- gas-phase dissociative electron attachment e⁻ + Zr(MeCp)2Me → Zr(MeCp)2⁻ + CH3: r2SCAN-D4//ωB97X-D3(BJ) (remark: not checked against measurements) reaction threshold energy from thermochemistry at 0 K 2.25 eV
- ion-pair production in the gas phase (e + O2CH → CO2⁺ + H⁻ + e), parent molecule: the neutral radical of the formato ligand: PBE0-D3(BJ)//ωB97X-D3(BJ) (remark: not checked against measurements) reaction threshold energy from thermochemistry at 0 K 12.60 eV
- gas-phase dissociative electron attachment e⁻ + Al(iBu)Cl2 → Al(iBu)Cl + Cl⁻: CCSD(T)//ωB97X-D3(BJ) (remark: not checked against measurements) reaction threshold energy from thermochemistry at 0 K 1.58 eV
- gas-phase dissociative ionization e⁻ + Si(SiMe3)F2 → SiF2⁺ + SiMe3 + 2 e⁻: B2GP-PLYP-D3(BJ)//ωB97X-D3(BJ) (remark: not checked against measurements) reaction threshold energy from thermochemistry at 0 K 12.07 eV
- gas-phase ion-pair formation e⁻ + MoCp(NH2) → Mo(NH2)⁺ + Cp⁻ + e⁻: CCSD(T)//ωB97X-D3(BJ) (remark: not checked against measurements) reaction threshold energy from thermochemistry at 0 K 8.95 eV
- gas-phase dissociative ionization e⁻ + tmeda → (CH3)2NCH2CH2 + NMe2⁺ + 2 e⁻, parent molecule: tetramethylethylenediamine: B2GP-PLYP-D3(BJ)//ωB97X-D3(BJ) (remark: this method's mean absolute error is over its lab check's limit; a ground state's spin is unsure; the ion is taken intact, though it has a lower isomer) reaction threshold energy from thermochemistry at 0 K 12.00 eV
- reaction AlCl2(NSi2H6)(g) + e⁻ → AlCl(NSi2H6)⁻(g) + Cl(g): PBE0-D3(BJ)//ωB97X-D3(BJ) (remark: not checked against measurements) reaction threshold energy from thermochemistry at 0 K 2.80 eV
- reaction GeF3(g) + e⁻ → GeF2⁻(g) + F(g): r2SCAN-D4//ωB97X-D3(BJ) (remark: not checked against measurements) reaction threshold energy from thermochemistry at 0 K 2.19 eV
- reaction InHF(g) + e⁻ → InF⁺(g) + H(g) + 2e⁻: B2GP-PLYP-D3(BJ)//ωB97X-D3(BJ) (remark: not checked against measurements) reaction threshold energy from thermochemistry at 0 K 10.62 eV
- the gas-phase ion-pair formation e⁻ + ZrCl2(OMe)2 → ZrCl(OMe)2⁺ + Cl⁻ + e⁻: PBE0-D3(BJ)//ωB97X-D3(BJ) (remark: not checked against measurements) reaction threshold energy from thermochemistry at 0 K 7.99 eV
- gas-phase ion-pair formation e⁻ + GaMeEt → GaEt⁺ + CH3⁻ + e⁻: PBE0-D3(BJ)//ωB97X-D3(BJ) (remark: not checked against measurements) reaction threshold energy from thermochemistry at 0 K 8.84 eV
- the gas-phase dissociative electron attachment e⁻ + Mo(N2) → Mo⁻ + N2: ωB97M-V//ωB97X-D3(BJ) (remark: not checked against measurements) reaction threshold energy from thermochemistry at 0 K -0.63 eV
- the gas-phase ion-pair formation e⁻ + GeMe3(NEtMe) → GeMe3⁻ + NEtMe⁺ (rearranged) + e⁻: PBE0-D3(BJ)//ωB97X-D3(BJ) (remark: not checked against measurements) reaction threshold energy from thermochemistry at 0 K 7.21 eV
- gas-phase dissociative electron attachment e⁻ + SnH3(NEt2) → SnH2(NEt2) + H⁻: ωB97M-V//ωB97X-D3(BJ) (remark: not checked against measurements) reaction threshold energy from thermochemistry at 0 K 2.26 eV
- gas-phase dissociative ionization e⁻ + InMe(OiPr) → InMe⁺ + OiPr + 2 e⁻: PBE0-D3(BJ)//ωB97X-D3(BJ) (remark: not checked against measurements) reaction threshold energy from thermochemistry at 0 K 9.16 eV
- gas-phase dissociative ionization e⁻ + GaCl2(OPh) → GaCl2⁺ + OPh + 2 e⁻: r2SCAN-D4//ωB97X-D3(BJ) (remark: not checked against measurements) reaction threshold energy from thermochemistry at 0 K 10.98 eV
- fragmentation of a free W(PF3) molecule into W⁺ + PF3⁻ by inelastic electron scattering: CCSD(T)//ωB97X-D3(BJ) (remark: not checked against measurements; a ground state's spin is unsure) reaction threshold energy from thermochemistry at 0 K 8.94 eV
- gas-phase electron-impact dissociative ionization IrO2Cl2 + e⁻ → O⁺ + IrOCl2 + 2e⁻: CCSD(T)//ωB97X-D3(BJ) (remark: not checked against measurements; some of this molecule's thresholds have a large triples correction) reaction threshold energy from thermochemistry at 0 K 16.68 eV
- gas-phase electron-impact dissociative ionization LaOBr + e⁻ → O⁺ + LaBr + 2e⁻: B2GP-PLYP-D3(BJ)//ωB97X-D3(BJ) (remark: not checked against measurements; a ground state's spin is unsure) reaction threshold energy from thermochemistry at 0 K 21.26 eV
- gas-phase dissociative electron attachment e⁻ + AlH(iBu) → AlH⁻ + iBu: r2SCAN-D4//ωB97X-D3(BJ) (remark: not checked against measurements) reaction threshold energy from thermochemistry at 0 K 1.50 eV
- gas-phase dissociative electron attachment e⁻ + RuMeF2 → RuF2⁻ + CH3: B2GP-PLYP-D3(BJ)//ωB97X-D3(BJ) (remark: not checked against measurements) reaction threshold energy from thermochemistry at 0 K -0.03 eV
- electron-induced cleavage of a free Re(OH)4 molecule into neutral Re(OH)3, the OH⁺ fragment ion and 2 outgoing electrons: r2SCAN-D4//ωB97X-D3(BJ) (remark: not checked against measurements) reaction threshold energy from thermochemistry at 0 K 16.43 eV
- the gas-phase dissociative electron attachment e⁻ + SnEtCl2 → SnEtCl⁻ + Cl: ωB97M-V//ωB97X-D3(BJ) (remark: not checked against measurements) reaction threshold energy from thermochemistry at 0 K 1.39 eV
- gas-phase dissociative ionization e⁻ + nBuSH → CH3CH2CH2CHSH⁺ + H + 2 e⁻, parent molecule: 1-butanethiol: CCSD(T)//ωB97X-D3(BJ) (remark: not checked against measurements) reaction threshold energy from thermochemistry at 0 K 10.70 eV